[HSE06 on r²SCAN geometries] Se-doped Si3Ge (P-4m2, 6.25% of Ge sites substituted, 7.5×10²⁰ cm⁻³), ordered alloy, neutral dopants in a periodic supercell, undoped r2SCAN lattice parameters, without SOC (remark: not checked against measurements; its carriers are neither clearly free nor bound): theoretical mean energy of the impurity band in the gap (above the valence band edge) = 0.94 eV, theoretical bottom of the impurity band in the gap (above the valence band edge) = 0.54 eV, theoretical top of the impurity band in the gap (above the valence band edge) = 1.16 eV, filling of the impurity band in the gap = 98 %, share on Se of the impurity band in the gap = 12 %, share on Se's neighbors of the impurity band in the gap = 34 %
[HSE06 on r²SCAN geometries] I-doped SnO2 (P42/mnm, 2.08% of O sites substituted, 1.1×10²¹ cm⁻³), q = 0 dopants in a periodic supercell, undoped-host r2SCAN lattice parameters, site symmetry C_s, scalar-relativistic (remark: not checked against measurements; another form is close in energy, and other methods may prefer it): theoretical mean energy of the impurity band in the gap (above the valence band edge) = 0.43 eV, theoretical bottom of the impurity band in the gap (above the valence band edge) = 0.29 eV, theoretical top of the impurity band in the gap (above the valence band edge) = 0.58 eV, filling of the impurity band in the gap = 100 %, share on I of the impurity band in the gap = 31 %, share on I's neighbors of the impurity band in the gap = 5 %
[LAK on r²SCAN geometries] F-43m GaP containing 3.9×10²⁰ cm⁻³ of O_P defects (1.56% of P sites), periodically doped with neutral impurities, r2SCAN cell parameters from before doping, excluding SOC (remark: not checked against measurements): theoretical mean energy of the impurity band in the gap (above the valence band edge) = 1.54 eV, theoretical bottom of the impurity band in the gap (above the valence band edge) = 1.15 eV, theoretical top of the impurity band in the gap (above the valence band edge) = 1.65 eV, filling of the impurity band in the gap = 50 %, share on O of the impurity band in the gap = 8 %, share on O's neighbors of the impurity band in the gap = 39 %
[LAK on r²SCAN+rVV10 geometries] As-doped 2H-MoTe2 (P63/mmc, 6.25% of Te sites substituted, 1.6×10²¹ cm⁻³), neutral dopants periodically arranged in the layered bulk, cell fixed to the undoped r2SCAN+rVV10 one, spin-orbit interaction omitted (remark: not checked against measurements; its carriers are neither clearly free nor bound; the valence band edge is ill-defined): theoretical mean energy of the impurity band in the gap (above the valence band edge) = 0.07 eV, theoretical bottom of the impurity band in the gap (above the valence band edge) = -0.23 eV, theoretical top of the impurity band in the gap (above the valence band edge) = 0.44 eV, filling of the impurity band in the gap = 50 %, share on As of the impurity band in the gap = 8 %, share on As's neighbors of the impurity band in the gap = 49 %
[LAK on r²SCAN geometries] Ge (Fd-3m) with S on 3.12% of the Ge sites (1.4×10²¹ cm⁻³), periodic array of neutral dopants, at the undoped r2SCAN lattice, no spin-orbit coupling, conduction band edge taken at L (remark: not checked against measurements; its carriers are neither clearly free nor bound): theoretical mean energy of the impurity band in the gap (above the valence band edge) = 0.82 eV, theoretical bottom of the impurity band in the gap (above the valence band edge) = 0.13 eV, theoretical top of the impurity band in the gap (above the valence band edge) = 1.08 eV, filling of the impurity band in the gap = 95 %, share on S of the impurity band in the gap = 12 %, share on S's neighbors of the impurity band in the gap = 40 %
[r2SCAN meta-GGA] F-43m GaSb containing 5.5×10²⁰ cm⁻³ of C_Ga defects (3.12% of Ga sites), periodic dopant array, charge state q = 0, cell fixed to the undoped r2SCAN+rVV10 lattice, no SOC (remark: not checked against measurements; its carriers are neither clearly free nor bound): theoretical mean energy of the impurity band in the gap (above the valence band edge) = 0.42 eV, theoretical bottom of the impurity band in the gap (above the valence band edge) = 0.00 eV, theoretical top of the impurity band in the gap (above the valence band edge) = 0.60 eV, filling of the impurity band in the gap = 50 %, share on C of the impurity band in the gap = 12 %, share on C's neighbors of the impurity band in the gap = 35 %
[LAK on r²SCAN geometries] F-43m InSb containing 4.5×10²⁰ cm⁻³ of O_Sb defects (3.12% of Sb sites), periodic dopant array, charge state q = 0, cell fixed to the undoped r2SCAN+rVV10 lattice, no SOC (remark: not checked against measurements; its carriers are neither clearly free nor bound): theoretical mean energy of the impurity band in the gap (above the valence band edge) = 0.35 eV, theoretical bottom of the impurity band in the gap (above the valence band edge) = 0.00 eV, theoretical top of the impurity band in the gap (above the valence band edge) = 0.45 eV, filling of the impurity band in the gap = 50 %, share on O of the impurity band in the gap = 4 %, share on O's neighbors of the impurity band in the gap = 28 %